DFT results

compound; space group; system; functional; remark; result
TiTaN₂; P3m1, no. 156; +2.4% biaxial strain parallel to (0001); r²SCAN; -; lattice strain Δd/d_0 of the (0001) planes -2.362 %
Fe2CoNi; P-6m2; -; PET-OMat-S (machine-learned potential); -; bulk elastic modulus 215 GPa
ordered Mg₀.₅Zn₀.₅O; Pmn2₁, no. 31; -2.4% strain along [001], no Poisson relaxation; PET-MAD-S 1.6 (machine-learned potential); -; lowest ω_opt(Γ) (< 0 if imaginary) 75.62 cm-1
Ta3Nb3C2As4; P-3m1; -; rSCAN; -; DOS within ~0.4 eV of E_F 0.663 states/eV per atom
cubic columbium carbide; -; -; GGA-PBE; -; "DOS within ~0.2 eV of E_F 0.371 states/eV per atom; avg. Fermi velocity v_F 8.034 10⁵ m/s"
ordered Zr₀.₂₅Ti₀.₇₅O₂; C2/m, no. 12; pressurized to 12 GPa; rigid-ion Morse (force field); -; cell volume per atom 11 A^3/atom
CuS; P42/mmc; -0.8% uniaxial strain along [100]; WC; -; "DOS within ~0.2 eV of E_F 0.377 states/eV per atom; avg. Fermi velocity v_F 6.426 10⁵ m/s"
ordered AlTe₀.₅Se₀.₅; -; 2D slab; HSE06@PBE; doubtful; electron affinity 3.5 eV